First-principles data

r2SCAN gives LaVMn2 [P2/c] a net magnetization of 0.1 Bohr magnetons per atom.
r2SCAN predicts that tetragonal Ba2AgTaO5 [I4/mmm, No. 139] has a volumetric mass density of 7.43 g/cm^3, an energy relative to competing phases of 22 meV atom⁻¹ and an atomization energy per atom of 5.94 eV per atom.
r2SCAN gives orthorhombic PmScSiO5 [P2_12_12_1, No. 19] a formation energy of -3.5 eV per atom.
r²SCAN+rVV10 predicts that ScCoNi3As4 [R3m] has a formation energy of -0.5 eV per atom.